Simulation summary

Within transition-state theory on r²SCAN+rVV10, the reaction Si-C + HCl → Si-Cl + H-C of one molecule with one Si-C bond in hydrogenated amorphous silicon carbide (SiC:H) with 42% H (modelled as Si40C44H60) (at one 1.89 Å bond picked for a low product, with the attacked Si bonded to 4 C, and the leaving C to 1 H and 3 Si at angles of 84°, 113° and 116° to the bond) (remark: not checked against measurements; the glass is a bond-switching model; no tunnelling or back reaction) is found to have a log10 of the pre-exponential factor in s⁻¹ at 900 °C, including the zero-point contribution of 13.2.
Within transition-state theory on r²SCAN+rVV10, the reaction Si-CH3 + HBr → Si-Br + CH4 of one molecule with one Si-CH3 bond in porous OSG (SiCOH) network of composition Si$_{27}$C$_{18}$O$_{45}$H$_{54}$ with three Si atoms for every two methyl groups (one bond chosen for a low TS, 1.84 Å long, coordination 3 O + 1 C at the attacked Si and 3 H + 1 Si at the leaving C, angles to the bond at that C 111°, 111°, 112°) (remark: not checked against measurements; the glass is a bond-switching model; no tunnelling or back reaction) is found to have a log10 of the pre-exponential factor in s⁻¹ at 900 °C, including the zero-point contribution of 12.0.
Within transition-state theory on r²SCAN+rVV10, the reaction Ge-Se + NH3 → Ge-NH2 + H-Se of one molecule with one Ge-Se bond in amorphous GeSe (at one 2.4 Å bond picked as typical, with the attacked Ge bonded to 4 Se, and the leaving Se to 2 Ge at an angle of 98° to the bond) (remark: not checked against measurements; a learned potential made the glass; other bonds change too; includes the molecule's move from another atom, where it may react more easily; a higher saddle may lie on the way; no tunnelling or back reaction) is found to have a log10 of the pre-exponential factor in s⁻¹ at 25 °C, including the zero-point contribution of 15.7, a log10 of the reaction rate constant k in s⁻¹ at 400 °C, starting from the molecular precursor state beside the bond of 3.6, a log10 of the pre-exponential factor in s⁻¹ at 400 °C, including the zero-point contribution of 14.4, a log10 of the reaction rate constant k in s⁻¹ at 900 °C, starting from the molecular precursor state beside the bond of 7.8 and a log10 of the pre-exponential factor in s⁻¹ at 900 °C, including the zero-point contribution of 14.0.
Within transition-state theory on r²SCAN+rVV10, the reaction Si-O + HCl → Si-Cl + H-O of one molecule with one Si-O bond in amorphous SiOCN (hydrogen content 11 at.%, cell composition Si$_{40}$O$_{40}$N$_{18}$C$_{10}$H$_{14}$) (single typical site: bond length 1.6 Å, Si under attack with 4 O neighbors, departing O with 2 Si neighbors and a bond angle of 142°) (remark: not checked against measurements; the glass is a bond-switching model; the attacked bond doesn't fully break; no tunnelling or back reaction) is found to have a log10 of the pre-exponential factor in s⁻¹ at 25 °C, including the zero-point contribution of 11.2, a log10 of the reaction rate constant k in s⁻¹ at 400 °C, starting from the molecular precursor state beside the bond of -1.6, a log₁₀ of the pseudo-first-order rate constant per bond in s⁻¹, in equilibrium with gas at 1 bar and 400 °C of -7.4, a log10 of the pre-exponential factor in s⁻¹ at 400 °C, including the zero-point contribution of 11.7, a log10 of the reaction rate constant k in s⁻¹ at 900 °C, starting from the molecular precursor state beside the bond of 4.2 and a log₁₀ of the pseudo-first-order rate constant per bond in s⁻¹, in equilibrium with gas at 1 bar and 900 °C of -1.9.
Within transition-state theory on r²SCAN+rVV10, the reaction Na-O + NH3 → Na-NH2 + H-O of one molecule with one Na-O bond in Na$_{2}$Si$_{2}$O$_{5}$ in non-crystalline form (d(Na–O) = 2.2 Å, site selected for a low-lying TS and product, Na attacked (3 O neighbours), O leaving (1 Si + 2 Na, at 87° and 145° to the bond)) (remark: not checked against measurements; a learned potential made the glass; other bonds change too; no tunnelling or back reaction) is found to have a log10 of the pre-exponential factor in s⁻¹ at 25 °C, including the zero-point contribution of 14.1, a log10 of the pre-exponential factor in s⁻¹ at 400 °C, including the zero-point contribution of 13.7 and a log10 of the pre-exponential factor in s⁻¹ at 900 °C, including the zero-point contribution of 13.6.
The reaction S-S + CH3OH → S-OCH3 + H-S of one molecule with one S-S bond in GeS$_{2}$ in non-crystalline form (one 2.05 Å bond taken as representative, with the attacked S bonded to 1 S and 1 Ge and the leaving S bonded to 1 S and 1 Ge at an angle of 93° to the bond) was studied in transition-state theory on r²SCAN+rVV10 (remark: not checked against measurements; a learned potential made the glass; the highest of 2 saddles; no tunnelling or back reaction), where its log10 of the pre-exponential factor in s⁻¹ at 25 °C, including the zero-point contribution equals 14.7, its log10 of the reaction rate constant k in s⁻¹ at 400 °C, starting from the molecular precursor state beside the bond equals -4.8, its log₁₀ of the pseudo-first-order rate constant per bond in s⁻¹, in equilibrium with gas at 1 bar and 400 °C equals -11.3, its log10 of the pre-exponential factor in s⁻¹ at 400 °C, including the zero-point contribution equals 13.8, its log10 of the reaction rate constant k in s⁻¹ at 900 °C, starting from the molecular precursor state beside the bond equals 2.9 and its log₁₀ of the pseudo-first-order rate constant per bond in s⁻¹, in equilibrium with gas at 1 bar and 900 °C equals -4.3.
Within transition-state theory on r²SCAN+rVV10, the reaction Ga-O + HF → Ga-F + H-O of one molecule with one Ga-O bond in Ga$_{2}$O$_{3}$ in non-crystalline form (at a typical 1.84 Å bond making Ga–O–Ga angles of 99° and 129°, target Ga bonded to 5 O, leaving O to 3 Ga) (remark: not checked against measurements; a learned potential made the glass; other bonds change too; the attacked bond doesn't fully break; no tunnelling or back reaction) is found to have a log10 of the pre-exponential factor in s⁻¹ at 25 °C, including the zero-point contribution of 12.8, a log10 of the pre-exponential factor in s⁻¹ at 400 °C, including the zero-point contribution of 12.8 and a log10 of the pre-exponential factor in s⁻¹ at 900 °C, including the zero-point contribution of 12.8.
Within transition-state theory on r²SCAN+rVV10, the reaction Si-H + HCl → Si-Cl + H2 of one molecule with one Si-H bond in silicon (amorphous, hydrogenated, 10 at.% H, cell formula H$_{12}$Si$_{108}$) (attack on Si at one representative 1.5 Å bond, its nearest-neighbour distances being 1.50 Å to H and 2.33, 2.35 and 2.48 Å to Si, with the outgoing H attached to 1 Si) (remark: not checked against measurements; a learned potential made the glass; no tunnelling or back reaction) is found to have a log10 of the pre-exponential factor in s⁻¹ at 25 °C, including the zero-point contribution of 13.3, a log10 of the reaction rate constant k in s⁻¹ at 400 °C, starting from the molecular precursor state beside the bond of 11.1, a log10 of the pre-exponential factor in s⁻¹ at 400 °C, including the zero-point contribution of 13.2, a log10 of the reaction rate constant k in s⁻¹ at 900 °C, starting from the molecular precursor state beside the bond of 12.0 and a log10 of the pre-exponential factor in s⁻¹ at 900 °C, including the zero-point contribution of 13.2.